First-principles data

Within r2SCAN+rVV10, the band of the umbrella of CH3 bonded to C (mixed with the wag of CH2 bonded to C and N; 2 modes per cell) at the reacting site before the step N-Hf(NH2)(NEtMe)2* + NH3 → N-Hf(NH2)2(NEtMe)* + HNEtMe (earlier: Hf(NEtMe)4 binds at N-H and loses NEtMe as HNEtMe, then NH3 replaces the grafted group's NEtMe with NH2, releasing HNEtMe) on β-Si3N4(0001) with NH2 and NH coverages of 6.0 and 6.0 nm⁻² (1.5 nm² cell) (remark: such values missed their lab check in r2SCAN+rVV10) is found to have a mean harmonic wavenumber weighted by IR intensity of 1377 1/cm.
A substitutional phosphorus impurity at the selenium site neighboring a substitutional oxygen impurity at the selenium site in 2H-tungsten diselenide (space group P6_3/mmc, #194) (2H polytype, at the measured lattice, charge 0, C1 symmetry, local vibrational mode: the 6th highest of 7, mainly a stretch of W-P) was studied in r2SCAN, where its harm. freq. equals 347 1/cm.
Within rev-vdW-DF2, the band of the antisymmetric deformation of CH3 bonded to Si (6 modes per cell) at the reacting site after the step O-H* + SiMe3(NMe2) → O-SiMe3* + HNMe2 on α-quartz SiO2(0001) with 9.7 geminal silanols per nm² (1.4 nm² cell) (remark: such values missed their lab check in r2SCAN+rVV10; the product may have lower forms) is found to have a mean harmonic wavenumber weighted by IR intensity of 1415 1/cm.
A substitutional sulfur impurity at the nitrogen site neighboring a substitutional manganese impurity at the gallium site in gallium nitride (GaN) (charge +1, Cs symmetry, local vibrational mode: the 3rd highest of 3, in a phonon gap) was studied in PBEsol at r2SCAN's lattice (remark: its lab check passed, but had no case like this), where its harm. freq. equals 357 1/cm.
Within rev-vdW-DF2, the band of the Si-Si stretch of SiH3 bonded to Si (mixed with the motion of the slab's own bonds; one mode per cell) at the reacting site after the step SiH3Cl(g) → SiH3* + Cl* (at the two atoms of one dimer (bare Si and bare Si)) on otherwise H-covered Si(001)-2×1 (2.4 nm² cell) (remark: the product may have lower forms) is found to have a harm. freq. of 460 1/cm.
A hydrogen interstitial defect neighboring substitutional sulfur in germanium (Ge) (at the measured lattice, charge +1, C3v symmetry, local vibrational mode: the highest of 3, mainly a stretch of Ge-H) was studied in RPBE (remark: the cell may be too small), where its ω_harm (64-site cell, 1 k-point) equals 2060 1/cm.
C on Si's site next to O on C's site in 4H-SiC (space group P63mc) (4H polytype, charge +1, Cs symmetry, local vibrational mode: the 3rd highest of 3, mostly of atoms other than the defect's C and O, in a phonon gap) was studied in RPBE at r2SCAN's lattice (remark: its lab check passed, but had no case like this), where its harm. freq. equals 696 1/cm.
The band of the C-C stretch of CH3 bonded to C (mixed with the skeletal bend at C bonded to three C and Pt; skeletal bend at Pt bonded to seven C and two Ru; one mode per cell) at the reacting site after the step Pt(MeCp)Me3 → Pt(MeCp)Me2* + Me* on Ru(0001) with a (2×2) O adlayer at quarter-monolayer coverage in hcp hollows (1.0 nm² cell) was studied in r2SCAN+rVV10 (remark: such values missed their lab check in r2SCAN+rVV10; the product may have lower forms), where its harm. freq. equals 638 1/cm and its harmonic wavenumber with deuterium substituted for hydrogen equals 579 1/cm.